1. PtZr3S8 (P-3m1): GLLB-SC calculated Eg (direct) 2.082 eV
2. SnNa2MgS4 (I-4): HSE06 (remark: doubtful: it relaxed to a cell whose proportions differ from the given one's by over 8%) average volume per atom 26.0 Å3/atom
3. NbZrO4 (R-3m): r²SCAN E_form -3.14 eV/atom
4. Al6Zr (Fm-3m): WC calculated energy gap 0.00 eV
5. Ti5C4N (Immm), +2.25% biaxial strain in the (010) plane: PBEsol N(E) within ~0.2 eV of EF 0.212 states/eV per atom, energy difference ΔE with respect to the unstrained lattice 18.37 meV/atom, average in-plane normal stress (+ tensile, − compressive) 12.83 GPa
6. Nb2Mg3Se8 (C2/m): HSE06 ρ 4.457 g cm⁻³, average distance from each atom to its closest neighbor 2.466 Å, unit-cell edge length a 13.25 Å, b-axis lattice constant 7.898 Å, c-axis length 6.740 Å, lattice angle β of the conventional cell 109.8 deg
7. Cd2SeTe (P4/nmm): rev-vdW-DF2 ρ 6.953 g cm⁻³, average distance from each atom to its closest neighbor 2.842 Å, unit-cell edge length a 4.170 Å, c-axis length 11.85 Å, mean first-shell distance at the Cd site 2.949 Å
8. Au2Al2SeTe3 (C2): r²SCAN average electron effective mass 0.09 m_e